First-principles data

- SnSTe in I41md, neutral Te-on-Sn antisite, 24-atom cell: DFT-LDA electronic density of states near the Fermi level (within about 0.4 eV) 0.354 states/eV per atom
- Co₅Pt₃Ni₆ in P3m1, Zn_Ni defect (site 1 of 6), 16.7% Zn doping: GGA-PBEsol electronic density of states near the Fermi level (within about 0.4 eV) 1.089 states/eV per atom, spin polarization near the Fermi level -56.12 %, cell spin magnetic moment 11.86 μB, max. atomic spin moment ms 1.847 μB
- Co2Si in Pnma: r²SCAN electronic density of states near the Fermi level (within about 0.4 eV) 0.668 states/eV per atom, spin polarization near the Fermi level -29.97 %, max. atomic spin moment ms 1.034 μB
- Hf₂Pt₃Se₅Te₅ in Cm: TM electronic density of states near the Fermi level (within about 0.4 eV) 0.308 states/eV per atom
- HfZrTaSe₆, V_Hf[0] defect in a sheet, calculated in a cell of 36 atoms: r²SCAN electronic density of states near the Fermi level (within about 0.4 eV) 0.081 states/eV per atom
- Ca3Ir2Ga in R-3c: MS1 electronic density of states near the Fermi level (within about 0.4 eV) 0.493 states/eV per atom
- Heusler NbRu₂Al, Zr_Nb defect, 1 in every 8 substituted: HSE electronic density of states near the Fermi level (within about 0.4 eV) 0.175 states/eV per atom
- potassium hexachloroniobate(IV) in P4/mnc: AM05 electronic density of states near the Fermi level (within about 0.4 eV) 0.799 states/eV per atom
- Fe2PtAl3 in P4/mmm: GGA-PBEsol electronic density of states near the Fermi level (within about 0.4 eV) 0.762 states/eV per atom, spin polarization near the Fermi level -20.18 %, max. atomic spin moment ms 0.231 μB
- B2 nickel monoaluminide, Ir_Ni defect, 1 in every 16 substituted: vdW-DF-cx electronic density of states near the Fermi level (within about 0.4 eV) 0.434 states/eV per atom
- hexagonal silver nickel oxide in P6₃/mmc, Fᵢ[0] defect, calculated in a cell of 32 atoms: r2SCAN+rVV10 (remark: doubtful: the cells may differ in a second way, such as a distortion that only some of them made, so their differences needn't come from the stated change) electronic density of states near the Fermi level (within about 0.4 eV) 0.263 states/eV per atom, spin polarization near the Fermi level 95.09 %, max. atomic spin moment ms 1.384 μB
- L12 Fe₃Pt, Nb_Fe defect, 1 in every 24 substituted: GGA-PBEsol electronic density of states near the Fermi level (within about 0.4 eV) 1.218 states/eV per atom, spin polarization near the Fermi level -24.50 %, cell spin magnetic moment 58.8 μB, max. atomic spin moment ms 2.593 μB
- Ti₄GaGe₇ in C2, Al_Ge defect (site 1 of 5), 1 in every 28 substituted: HSE electronic density of states near the Fermi level (within about 0.4 eV) 0.237 states/eV per atom
- IrNi3Si2 in Pmc21: HSE electronic density of states near the Fermi level (within about 0.4 eV) 0.182 states/eV per atom
- Nb₃Sb in Pm3̄n: r²SCAN electronic density of states near the Fermi level (within about 0.4 eV) 0.668 states/eV per atom
- Fe6AlGaSi4 in P6/mmm: DFT-LDA electronic density of states near the Fermi level (within about 0.4 eV) 0.688 states/eV per atom, spin polarization near the Fermi level -49.99 %, shear modulus (VRH average) 107.0 GPa, E_Hill 270.8 GPa, elastic stiffness c11 351.8 GPa, elastic stiffness c12 141.6 GPa
- LaAg₄Zn in F4̄3m: vdW-DF3-opt2 electronic density of states near the Fermi level (within about 0.4 eV) 0.456 states/eV per atom
- Sc₂IrAl in P4/mmm, V_Sc[0] defect, calculated in a cell of 32 atoms: r²SCAN electronic density of states near the Fermi level (within about 0.4 eV) 0.468 states/eV per atom
- Ca2Pd4AlGe3 in P-4m2: HSEsol electronic density of states near the Fermi level (within about 0.4 eV) 0.404 states/eV per atom
- SrCaAg₆ in Pmm2: LAK electronic density of states near the Fermi level (within about 0.4 eV) 0.379 states/eV per atom
- 1T-TaS2 in P-3m1: vdW-DF-cx electronic density of states near the Fermi level (within about 0.4 eV) 0.471 states/eV per atom
- Ca₅Cu₂In in Fmmm: vdW-DF2 electronic density of states near the Fermi level (within about 0.4 eV) 0.735 states/eV per atom
- HfSeTe, neutral Hf vacancy (next to 3 Se and 3 Te) in a sheet, 27-atom cell: GGA-PBEsol electronic density of states near the Fermi level (within about 0.4 eV) 0.255 states/eV per atom
- ScZrNi₄Ga₂ in Amm2: GGA-PBEsol electronic density of states near the Fermi level (within about 0.4 eV) 0.633 states/eV per atom